{"compound": "AlAsGa2P2", "space_group": "P3m1", "system": "at the lattice parameters of In2AlP2As", "method": "MACE-MPA-0+D3(BJ) (machine-learned potential)", "K_0 [GPa]": 36}
{"compound": "SeSnTe", "space_group": "P3m1", "method": "PBE+D3(BJ)", "K_0 [GPa]": 56}